Computed values

compound; method; remark; result
amorphous Zn24.6Sn12.7Ga5.1O57.6; r2SCAN+rVV10; a learned potential made the glass; "constant-volume specific heat (harmonic approximation, 100 K) 0.201 J g⁻¹ K⁻¹; constant-volume specific heat (harmonic approximation, 150 K) 0.289 J g⁻¹ K⁻¹; constant-volume specific heat (harmonic approximation, 200 K) 0.357 J g⁻¹ K⁻¹; constant-volume specific heat (harmonic approximation, 250 K) 0.407 J g⁻¹ K⁻¹; constant-volume specific heat (harmonic approximation, 300 K) 0.443 J g⁻¹ K⁻¹; constant-volume specific heat (harmonic approximation, 400 K) 0.488 J g⁻¹ K⁻¹"
amorphous SiC2.571 (2.176 g/cm3); r2SCAN+rVV10; a learned potential made the glass; "constant-volume specific heat (harmonic approximation, 500 K) 1.09 J g⁻¹ K⁻¹; constant-volume specific heat (harmonic approximation, 600 K) 1.19 J g⁻¹ K⁻¹"
amorphous Hf25.7Ti4Si3.7O66.7; r2SCAN+rVV10; a learned potential made the glass; "constant-volume specific heat (harmonic approximation, 500 K) 0.368 J g⁻¹ K⁻¹; constant-volume specific heat (harmonic approximation, 600 K) 0.382 J g⁻¹ K⁻¹"
amorphous Si19.3Al14.4Ca10.1O28.1N28.1; r2SCAN+rVV10; a learned potential made the glass; "constant-volume specific heat (harmonic approximation, 500 K) 0.937 J g⁻¹ K⁻¹; constant-volume specific heat (harmonic approximation, 600 K) 0.990 J g⁻¹ K⁻¹"
amorphous Al21.6B18.4O60; r2SCAN+rVV10; a learned potential made the glass; "constant-volume specific heat (harmonic approximation, 500 K) 1.10 J g⁻¹ K⁻¹; constant-volume specific heat (harmonic approximation, 600 K) 1.18 J g⁻¹ K⁻¹"
amorphous germanium-tellurium (23 at.% Ge and 77 at.% Te); r2SCAN+rVV10; a learned potential made the glass; "constant-volume specific heat (harmonic approximation, 500 K) 0.215 J g⁻¹ K⁻¹; constant-volume specific heat (harmonic approximation, 600 K) 0.215 J g⁻¹ K⁻¹"
amorphous In68Sn32 oxide; r2SCAN+rVV10; a learned potential made the glass; "constant-volume specific heat (harmonic approximation, 100 K) 0.162 J g⁻¹ K⁻¹; constant-volume specific heat (harmonic approximation, 150 K) 0.236 J g⁻¹ K⁻¹; constant-volume specific heat (harmonic approximation, 200 K) 0.292 J g⁻¹ K⁻¹; constant-volume specific heat (harmonic approximation, 250 K) 0.334 J g⁻¹ K⁻¹; constant-volume specific heat (harmonic approximation, 300 K) 0.364 J g⁻¹ K⁻¹; constant-volume specific heat (harmonic approximation, 400 K) 0.401 J g⁻¹ K⁻¹"
amorphous BC:H (42 at.% B, 48 at.% C and 10 at.% H, 1.727 g/cm3); r2SCAN+rVV10; a learned potential made the glass; "constant-volume specific heat (harmonic approximation, 100 K) 0.202 J g⁻¹ K⁻¹; constant-volume specific heat (harmonic approximation, 150 K) 0.403 J g⁻¹ K⁻¹; constant-volume specific heat (harmonic approximation, 200 K) 0.621 J g⁻¹ K⁻¹; constant-volume specific heat (harmonic approximation, 250 K) 0.836 J g⁻¹ K⁻¹; constant-volume specific heat (harmonic approximation, 300 K) 1.03 J g⁻¹ K⁻¹; constant-volume specific heat (harmonic approximation, 400 K) 1.36 J g⁻¹ K⁻¹"
amorphous SiBN:H (30 at.% Si, 42 at.% B, 21 at.% N and 7 at.% H, 2.657 g/cm3); r2SCAN+rVV10; a learned potential made the glass; "constant-volume specific heat (harmonic approximation, 500 K) 1.18 J g⁻¹ K⁻¹; constant-volume specific heat (harmonic approximation, 600 K) 1.27 J g⁻¹ K⁻¹"
iron-cobalt-boron-phosphorus glass (67 at.% Fe, 18 at.% Co, 8 at.% B and 7 at.% P); r2SCAN meta-GGA; a learned potential made the glass; "constant-volume specific heat (harmonic approximation, 500 K) 0.469 J g⁻¹ K⁻¹; constant-volume specific heat (harmonic approximation, 600 K) 0.475 J g⁻¹ K⁻¹"
cobalt-nickel-hafnium glass (59 at.% Co, 22 at.% Ni and 19 at.% Hf); r2SCAN meta-GGA; "a learned potential made the glass; some cells are partly ordered"; "constant-volume specific heat (harmonic approximation, 500 K) 0.298 J g⁻¹ K⁻¹; constant-volume specific heat (harmonic approximation, 600 K) 0.300 J g⁻¹ K⁻¹"
amorphous Zr27La7.6O65.4; r2SCAN+rVV10; a learned potential made the glass; "constant-volume specific heat (harmonic approximation, 500 K) 0.493 J g⁻¹ K⁻¹; constant-volume specific heat (harmonic approximation, 600 K) 0.508 J g⁻¹ K⁻¹"
amorphous Zr77Zn13Nb5Te5 oxide; r2SCAN+rVV10; a learned potential made the glass; "constant-volume specific heat (harmonic approximation, 100 K) 0.185 J g⁻¹ K⁻¹; constant-volume specific heat (harmonic approximation, 150 K) 0.285 J g⁻¹ K⁻¹; constant-volume specific heat (harmonic approximation, 200 K) 0.363 J g⁻¹ K⁻¹; constant-volume specific heat (harmonic approximation, 250 K) 0.419 J g⁻¹ K⁻¹; constant-volume specific heat (harmonic approximation, 300 K) 0.460 J g⁻¹ K⁻¹; constant-volume specific heat (harmonic approximation, 400 K) 0.511 J g⁻¹ K⁻¹"
amorphous Ta72Ga17Hf11 oxide; r2SCAN+rVV10; a learned potential made the glass; "constant-volume specific heat (harmonic approximation, 100 K) 0.133 J g⁻¹ K⁻¹; constant-volume specific heat (harmonic approximation, 150 K) 0.194 J g⁻¹ K⁻¹; constant-volume specific heat (harmonic approximation, 200 K) 0.241 J g⁻¹ K⁻¹; constant-volume specific heat (harmonic approximation, 250 K) 0.277 J g⁻¹ K⁻¹; constant-volume specific heat (harmonic approximation, 300 K) 0.304 J g⁻¹ K⁻¹; constant-volume specific heat (harmonic approximation, 400 K) 0.340 J g⁻¹ K⁻¹"
amorphous Sn25.2In9.8O65; r2SCAN+rVV10; a learned potential made the glass; "constant-volume specific heat (harmonic approximation, 500 K) 0.433 J g⁻¹ K⁻¹; constant-volume specific heat (harmonic approximation, 600 K) 0.447 J g⁻¹ K⁻¹"
amorphous Ti20.9Hf10.6Pb2.7O65.8; r2SCAN+rVV10; a learned potential made the glass; "constant-volume specific heat (harmonic approximation, 500 K) 0.489 J g⁻¹ K⁻¹; constant-volume specific heat (harmonic approximation, 600 K) 0.506 J g⁻¹ K⁻¹"